Within PET-OMAD-S (machine-learned potential), Pt2Mo-type VNi₂ (-1.5% (100) biaxial strain, out-of-plane dimension fixed) is found to have an elastic strain energy of 8.463 meV/atom and an average in-plane stress (σxx + σyy)/2 (tensile > 0) of -8.456 GPa.
Hf₂CN (#123) ((001) plane strained biaxially by -2.4%) was studied in PET-MAD-S 1.6 (machine-learned potential), where its volume per atom equals 12 A^3/atom.
Within DFT (PBE), tungsten digermanide (WGe₂) (#139) (at 4.5 gigapascals) is found to have a calculated band gap of 0.0 eV.
Within PET-MAD-S 1.6 (machine-learned potential), La₃Ni₄Si₄ (#71) ((001) plane strained biaxially by +1%) is found to have an elastic strain energy of 1.592 meV/atom and an average in-plane stress (σxx + σyy)/2 (tensile > 0) of 1.360 GPa.
W₃TiSi₅ (#8) was studied in optB88-vdW, where its volume per atom equals 15 A^3/atom.
Within DFT (PBEsol), beta1-PdZn is found to have a ρ0λ within the basal plane of 14.88 10⁻¹⁶ Ω m² and a ρλ along the c-axis of 7.220 10⁻¹⁶ Ω m².
Within DFT (PBEsol), WMoO₆ (#25) (shear strain of +2.25% between the [010] and [100] directions) is found to have a mean distance to the closest neighbouring atom of 1.820 Å, a shortest bond length from O to its first coordination sphere of 1.721 Å and a maximum first-shell O–neighbour separation r_max of 1.900 Å.
InGaTe₂ (#140) (+0.8% strain applied along the [001] axis) was studied in DFT (PBE), where its elastic strain energy equals 0.273 meV/atom and its uniaxial normal stress (compression negative) equals 0.414 GPa.
B2 MnHg ((111) plane strained biaxially by +3%) was studied in DFT-LDA, where its density of states within about 0.4 eV of the Fermi energy equals 0.650 states/eV per atom, its maximum site-projected spin moment equals 3.399 μ_B, its elastic strain energy equals 20.73 meV/atom and its average in-plane stress (σxx + σyy)/2 (tensile > 0) equals 6.722 GPa. Experimentally, unstrained MnHg (Pm-3m) has an ordered moment of 3.7 μB (powder, for Mn, neutron diffraction).
LaYLuScO₆ (#146) was studied in PW91, where its formation energy equals -3.5 eV per atom.
Within DFT (PBEsol), GeSiO₄ (#82) ((110) plane strained biaxially by +2.4%) (remark: doubtful) is found to have a direction-averaged hole mass mh (harmonic mean) of 4.872 mₑ.
Within r2SCAN meta-GGA, chromium antimonate (CrSbO₄) (#63) (remark: not the ground state) is found to have a formation energy of -1.7 eV per atom.
Ti₄AlN₃ (#194) (-3% strain applied along the [0001] axis) was studied in DFT (PBEsol), where its elastic strain energy equals 10.91 meV/atom and its uniaxial normal stress (compression negative) equals -10.68 GPa.
Within HSE06 hybrid DFT, an ultrathin sheet of manganese dichloride (MnCl₂) is found to have an ionization energy of 7.9 eV.
IrCoNiSi6 (I4mm) was studied in DFT (PBEsol), where its formation energy equals -0.5 eV per atom.
SrCaF₄ (#123) was studied in PET-MAD-S 1.6 (machine-learned potential) (remark: without LO-TO splitting), where its highest phonon wavenumber at q = 0 (without LO–TO splitting) equals 371 cm^-1.
Rb₂CaH₄ (#139) was studied in rVV10, where its electron effective mass equals 0.75 mₑ.
Within DFT (PBE), Hf₂TiN₃ (#71) ((001) plane strained biaxially by +1.6%) is found to have a lattice parameter a of 3.208 Å, a b-axis length of 4.525 Å, a lattice constant c of 9.352 Å, a density of 10.93 g/cm3, a mean distance to the closest neighbouring atom of 2.228 Å and a shortest bond length from Hf to its first coordination sphere of 2.225 Å.
Fe₃Co₂Ni (#123) (uniaxially strained by +3% along [001], zero transverse strain) was studied in DFT-LDA (remark: doubtful: the average over energy may be far from the value at the Fermi level itself, and can even change the other way), where its density of states within about 0.2 eV of the Fermi energy equals 1.192 states/eV per atom and its near-EF spin polarization equals -75.09 %.
Au₂PdIn (#47) was studied in rev-vdW-DF2, where its density of states within about 0.2 eV of the Fermi energy equals 0.471 states/eV per atom and its Fermi velocity averaged over the Fermi surface equals 6.356 10⁵ m/s.
In₂GaSb₃ (#44) was studied in DFT (PBEsol), where its volume per atom equals 33 A^3/atom.
HfSn₂SiO₈ (#47) ((001) plane strained biaxially by -1%) was studied in DFT (PBEsol), where its volume per atom equals 11 A^3/atom.
Ti₂MnFe (#123) (+2.25% (001) biaxial strain, out-of-plane dimension fixed) was studied in CHGNet 0.3.0 (machine-learned potential), where its elastic strain energy equals 14.74 meV/atom and its average in-plane stress (σxx + σyy)/2 (tensile > 0) equals 6.654 GPa.
Within DFT (PBEsol), In₂GaAlO₆ (#187) is found to have a formation energy of -2.1 eV per atom.
Within MACE-MPA-0 (machine-learned potential), BaSrIrO₄ (#107) (shear strain of +4.5% between the [110] and [001] directions) is found to have an elastic strain energy of 3.987 meV/atom and a shear stress σs of 1.885 GPa.
NbTi₃Si₄ (#47) ((100) plane strained biaxially by -0.75%) was studied in DFT-LDA, where its calculated band gap equals 0.0 eV.
Within GFN1-xTB (tight binding), InB₅N₄P₂ (#38) is found to have a calculated band gap of 0.0 eV.
Mg₇ZnO₈ (#10) (+3% (010) biaxial strain, out-of-plane dimension fixed) was studied in revPBE+D3(BJ), where its calculated smallest direct gap equals 3.194 eV.
SrGaGeH (#156) ((10-10) plane strained biaxially by +2%) was studied in DFT (PBEsol), where its volume per atom equals 20 A^3/atom.
Within r2SCAN meta-GGA, HfNbC2 (P4/mmm) is found to have a formation energy of -0.9 eV per atom.
AuCuSb2 (P-3m1) was studied in PET-OMat-S (machine-learned potential), where its bulk modulus B0 equals 77 GPa.
Within PET-OMat-S (machine-learned potential), Ga₂NP (#156) (P3m1-ordered, unlike-pair fraction 38%) is found to have a formation energy of -0.2 eV per atom.